First-principles data

harmonic transition-state theory on RPBE//rev-vdW-DF2 run on the reaction Ti(HN(CH3)2)(N(CH3)2)N* → Ti(N(CH3)2)N* + HN(CH3)2* on N/Ti-terminated TiN(100) finished: log10 of the forward rate constant in s⁻¹ (200 °C) = 2.0, log10 of the forward rate constant in s⁻¹ (300 °C) = 3.9, log10 of the forward rate constant in s⁻¹ (400 °C) = 5.3, log10 of the backward rate constant in s⁻¹ (300 °C, per site at unit coverages) = 10.2
harmonic transition-state theory on r2SCAN+rVV10//rev-vdW-DF2 run on surface reaction NH3(ads) + Cl(ads) → NH2(ads) + HCl(ads) on Al/Sc-terminated Al3Sc(111) (remark: the same calculation in rev-vdW-DF2 missed its lab check on barriers) finished: log10 of the forward rate constant in s⁻¹ (200 °C, per site at unit coverages) = -3.5, log10 of the forward rate constant in s⁻¹ (300 °C, per site at unit coverages) = -0.9, log10 of the forward rate constant in s⁻¹ (400 °C, per site at unit coverages) = 1.0, log10 of the backward rate constant in s⁻¹ (300 °C, per site at unit coverages) = 9.9
harmonic transition-state theory on r2SCAN+rVV10//rev-vdW-DF2 run on surface reaction SiHCl(a) → SiCl(a) + H(a) on the Si termination of hexagonal MoSi2(10-11) (remark: the same calculation in rev-vdW-DF2 missed its lab check on barriers; an earlier saddle may be higher; no saddle was found on the path) finished: log10 of the forward rate constant in s⁻¹ (200 °C) = 13.0, log10 of the forward rate constant in s⁻¹ (300 °C) = 13.1, log10 of the forward rate constant in s⁻¹ (400 °C) = 13.1, log10 of the backward rate constant in s⁻¹ (300 °C, per site at unit coverages) = 7.9
harmonic transition-state theory on RPBE//rev-vdW-DF2 run on SiH2Cl* → SiH2* + Cl* on Ni(111) finished: log10 of the forward rate constant in s⁻¹ (200 °C) = 7.1, log10 of the forward rate constant in s⁻¹ (300 °C) = 8.0, log10 of the forward rate constant in s⁻¹ (400 °C) = 8.6, log10 of the backward rate constant in s⁻¹ (300 °C, per site at unit coverages) = 8.6
harmonic transition-state theory on optB88-vdW//rev-vdW-DF2 run on reaction RuF4* → RuF3* + F* on Al-terminated RuAl(100) precovered with 5.6 CH3 per nm², slab area 1.07 × 10⁻¹⁴ cm² per cell (remark: the same calculation in rev-vdW-DF2 missed its lab check on clean surfaces' barriers; the layer rearranges into a higher form than its reference, and a lower one may exist) finished: log10 of the forward rate constant in s⁻¹ (200 °C) = 6.5, log10 of the forward rate constant in s⁻¹ (300 °C) = 7.7, log10 of the forward rate constant in s⁻¹ (400 °C) = 8.6, log10 of the backward rate constant in s⁻¹ (300 °C, per site at unit coverages) = -3.3
harmonic transition-state theory on RPBE//rev-vdW-DF2 run on surface reaction MoO2I2(ads) + AlH2(ads) → AlH2I(ads) + MoO2I(ads) on Mo(110) (remark: no saddle, and the path may rise further) finished: log10 of the forward rate constant in s⁻¹ (200 °C, per site at unit coverages) = -0.5, log10 of the forward rate constant in s⁻¹ (300 °C, per site at unit coverages) = 1.6, log10 of the forward rate constant in s⁻¹ (400 °C, per site at unit coverages) = 3.2
harmonic transition-state theory on r2SCAN+rVV10//rev-vdW-DF2 run on SiHBr* → SiH* + Br* on W(110) (remark: the same calculation in rev-vdW-DF2 missed its lab check on barriers) finished: log10 of the forward rate constant in s⁻¹ (200 °C) = 8.1, log10 of the forward rate constant in s⁻¹ (300 °C) = 8.8, log10 of the forward rate constant in s⁻¹ (400 °C) = 9.3, log10 of the backward rate constant in s⁻¹ (300 °C, per site at unit coverages) = -0.5
harmonic transition-state theory on rev-vdW-DF2 run on the reaction RuO3* → RuO2* + O* on Ru(0001) precovered with 9.8 O per nm², 1.02 nm² cell (remark: this method missed its lab check on clean surfaces' barriers) finished: log10 of the forward rate constant in s⁻¹ (200 °C) = 8.7, log10 of the forward rate constant in s⁻¹ (300 °C) = 9.5, log10 of the forward rate constant in s⁻¹ (400 °C) = 10.1, log10 of the backward rate constant in s⁻¹ (300 °C, per site at unit coverages) = 6.7